When Cu2KNaPt5 in R-3m is calculated with r²SCAN, the magnetic moment per atom is 0.0 Bohr magnetons per atom. We ran r²SCAN on Mn2PdPt in I4/mmm and found that its magnetic moment per atom is 0.0 Bohr magnetons per atom. When Br2Sn in Pnma is calculated with vdW-DF-cx, the magnetic moment per atom is 0.0 Bohr magnetons per atom. When B4Co6HfLu in P6/mmm is calculated with r²SCAN, the magnetic moment per atom is 0.0 Bohr magnetons per atom. When BaO6SrV2 in Fm-3m is calculated with r²SCAN, the magnetic moment per atom is 0.2 Bohr magnetons per atom. When AgScSe2 in P-3m1 is calculated with HSE06, the magnetic moment per atom is 0.0 Bohr magnetons per atom. When FeRbTe2 in I-4m2 is calculated with r2SCAN+rVV10, the magnetic moment per atom is 0.0 Bohr magnetons per atom. When K3Cu2F7 in I4/mmm is calculated with r²SCAN, the magnetic moment per atom is 0.0 Bohr magnetons per atom. We ran GGA-PBE on BiSc3 in Pm-3m and found that its magnetic moment per atom is 0.5 Bohr magnetons per atom. When F5FeNi in C2/m is calculated with r²SCAN, the magnetic moment per atom is 0.0 Bohr magnetons per atom. We ran GGA-PBE on NbO4Ti in Cmmm and found that its magnetic moment per atom is 0.1 Bohr magnetons per atom. When BaZr2F10 in C2/m is calculated with PBE0, the magnetic moment per atom is 0.0 Bohr magnetons per atom. We ran PBE0 on B2SO6 in P43212 and found that its magnetic moment per atom is 0.0 Bohr magnetons per atom. When NbIrB in Pnma is calculated with GGA-PBE, the magnetic moment per atom is 0.0 Bohr magnetons per atom. When Li3N4NbSi in I-4 is calculated with r²SCAN, the magnetic moment per atom is 0.0 Bohr magnetons per atom. When MnPdPt2 in P4/mmm is calculated with r2SCAN+rVV10, the magnetic moment per atom is 1.2 Bohr magnetons per atom.